## bixbyite In2O3 (space group Ia-3), interstitial N, charge +1, spin 1, about C1 symmetry, nucleus: In with 5 O at 2.08 to 2.20 Å and 1 N at 2.25 Å, 2.25 Å from the atom with the most spin
PBEsol on HSE06 geometries results
remark: the isotropic part lacks core polarization
isotropic ¹¹⁵In hyperfine coupling a: 59.9 MHz
axial ¹¹⁵In hyperfine coupling b (A∥ = a + 2b): 10.8 MHz

## indium gallium zinc oxide (space group P2/m, monoclinic), vacancy on the Zn sublattice (V<sub>Zn</sub>), Ga and Zn ordered in rows, charge -1, spin 1/2, about Cs symmetry, nucleus: In with 6 O at 2.14 to 2.21 Å, 3.98 Å from the atom with the most spin
HSE06 hybrid DFT results
remark: this charge is never the stable one; the isotropic part lacks core polarization
isotropic ¹¹⁵In hyperfine coupling a: -14.0 MHz
axial ¹¹⁵In hyperfine coupling b (A∥ = a + 2b): -0.23 MHz